- hexagonal V₂AlC (No. 194), Au at the Al position (Au_Al): PBEsol on r2SCAN geometries (remark: not checked against measurements) solution energy of Au relative to bulk Au and bulk Al 0.34 eV
- hexagonal MoC (No. 187), vanadium at the Mo position: optB86b-vdW on r2SCAN geometries (remark: not checked against measurements) solution energy of V relative to bulk V and bulk Mo 0.08 eV
- Mo3Si (Pm-3n), Mn on Mo's site: optB86b-vdW on r2SCAN geometries (remark: not checked against measurements) solution energy of Mn relative to bulk Mn and bulk Mo 0.50 eV
- an extra K atom in amorphous NbN, relaxed from the largest voids, mean over sites: PBEsol on r2SCAN geometries (remark: not checked against measurements; a learned potential made the glass; the glass settled further at some sites) incorporation energy with respect to bulk K 2.05 eV
- tetragonal MoSi₂ (No. 139), Mn at the Si position (Mn_Si): RPBE on r2SCAN geometries (remark: not checked against measurements; may not be converged with the cell's size) solution energy of Mn relative to bulk Mn and bulk Si 1.51 eV
- hexagonal Pd₂Si (No. 189), Ru interstitial (Ruᵢ): optB86b-vdW on r2SCAN geometries (remark: not checked against measurements; it pushes an atom of Pd off its site) heat of solution of Ru from bulk ruthenium 1.12 eV
- WN (Pm-3m), Cd on W's site: r2SCAN (remark: not checked against measurements) solution energy of Cd relative to bulk Cd and bulk W 4.25 eV
- interstitial Ir in amorphous InGaZnO₄, charge state +3, EF at midgap, averaged over the lowest-energy site of each cell: DD-PBE0 on r2SCAN geometries (remark: not checked against measurements; a learned potential made the glass; charge or spin leaves the guest in some cells; an electronic state is unsure) solution energy relative to a free Ir atom -7.05 eV
- vitreous Sc₂O₃, one Ar atom, min.-energy site, 1 cell, d(center–nearest atom) = 2.34 Å in pristine glass, min. contact d(Ar···Sc) = 2.56 Å: r2SCAN on r2SCAN+rVV10 geometries (remark: not checked against measurements; a learned potential made the glass) incorporation energy relative to the isolated gas species (negative if bound) 1.83 eV
- hexagonal TaB₂ (No. 191), Ti interstitial (Tiᵢ): RPBE on r2SCAN geometries (remark: not checked against measurements; it pushes an atom of B off its site) heat of solution of Ti from bulk titanium 8.84 eV
- vitreous GeO₂, one HF molecule, min.-energy site, 1 cell, d(center–nearest atom) = 2.43 Å in pristine glass, min. contact d(H···O) = 1.50 Å: r2SCAN on r2SCAN+rVV10 geometries (remark: not checked against measurements; a learned potential made the glass) incorporation energy relative to the isolated gas species (negative if bound) -0.51 eV
- RhAl (Pm-3m), V on Rh's site: RPBE on r2SCAN geometries (remark: not checked against measurements) solution energy of V relative to bulk V and bulk Rh 2.00 eV
- an extra Co atom in amorphous SiO2 with one OH group to six Si, charge -1, Fermi level at mid-gap, mean over cells' lowest sites: r2SCAN+rVV10 on r2SCAN geometries (remark: not checked against measurements; the glass is a bond-switching model) incorporation energy with respect to bulk Co 3.69 eV, solution energy relative to a free Co atom -1.21 eV
- orthorhombic Mo₂C (No. 60), Na at the Mo position (Na_Mo), rich limits from the elemental reference phases or the onset of spontaneous vacancy formation, neglecting secondary compound phases: PBEsol on r2SCAN geometries (remark: not checked against measurements) dissolution energy of Na from bulk Na (Mo-rich) 2.85 eV, dissolution energy of Na from bulk Na (C-rich) 2.55 eV
- hexagonal Ta₂AlC (No. 194), Cd at the Al position (Cd_Al): RPBE on r2SCAN geometries (remark: not checked against measurements) solution energy of Cd relative to bulk Cd and bulk Al 1.10 eV
- amorphous Y2O3, one N2 molecule, at one cell's lowest site, centred 1.04 Å from the nearest atom of the undisturbed glass, closest contact N to Y 2.46 Å: PBE0-D3(BJ) on r2SCAN+rVV10 geometries (remark: not checked against measurements; a learned potential made the glass; bonds of the glass change) incorporation energy relative to the isolated gas species (negative if bound) 0.62 eV